Computed values

Crystal & Symmetry & System & Method & Result \\
\hline
Sc3Ru2Ir & P4/mmm & - & DFT (r2SCAN) & lattice constant a 3.200 Å; lattice constant c 9.620 Å; density 8.920 g/cm³; mean distance to the nearest neighbour 2.765 Å; shortest distance between two atoms 2.757 Å \\
YZr2Pt9 & P4/mmm & Hf substituting for Zr, 1 in 4 & DFT (r2SCAN) & lattice constant a 4.044 Å; lattice constant c 12.13 Å; mean distance from the doped site to its 12 nearest neighbours 2.834 Å; change in volume per atom -0.185 % \\
1T-HfTe2 & - & Ga replacing Hf (GaHf), 1 in 9 & r²SCAN+rVV10 & lattice constant a 3.974 Å; lattice constant c 6.723 Å; mean distance from the doped site to its 6 nearest neighbours 2.845 Å; change in volume per atom -0.561 % \\
RhPdBi4 & P4/mmm & - & DFT (r2SCAN) & lattice constant a 4.762 Å; lattice constant c 6.775 Å; density 11.30 g/cm³; mean distance to the nearest neighbour 2.905 Å; mean distance from Pd to its 8 nearest neighbours 2.948 Å \\
Ba2IrCu & R3m & - & DFT (r2SCAN) & lattice constant a 4.390 Å; lattice constant c 25.41 Å \\
Ti2GeO6 & P42/mnm & Hf replacing Ti (HfTi), 1 in 8 & DFT (r2SCAN) & lattice constant a 4.557 Å; lattice constant c 8.873 Å; mean distance from the doped site to its 6 nearest neighbours 2.055 Å; change in volume per atom 1.782 % \\
Ba2Mg2Sb2O & P63/mmc & - & DFT (r2SCAN) & lattice constant a 4.790 Å; lattice constant c 20.21 Å \\
Hf6CN5 & R-3 & - & DFT (r2SCAN) & lattice constant a 5.473 Å; lattice constant c 16.33 Å \\
IrNiCu2Al4 & Cmm2 & Ag replacing Ir (AgIr), 1 in 4 & DFT (r2SCAN) & lattice constant a 5.223 Å; lattice constant b 7.726 Å; lattice constant c 5.198 Å; mean distance from the doped site to its 12 nearest neighbours 2.704 Å; change in volume per atom 1.308 % \\
Hf4C2SbAs & P-6m2 & - & DFT (r2SCAN) & lattice constant a 3.419 Å; lattice constant c 13.09 Å \\
Hf3AlN & Cmcm & Se replacing N (SeN), 1 in 6 & DFT (r2SCAN) & lattice constant a 3.382 Å; lattice constant b 11.40 Å; lattice constant c 8.963 Å; mean distance from the doped site to its 6 nearest neighbours 2.503 Å; change in volume per atom 3.950 % \\
tetragonal perovskite SrHfO3 & - & - & DFT (r2SCAN) & lattice constant a 5.743 Å; lattice constant c 8.294 Å \\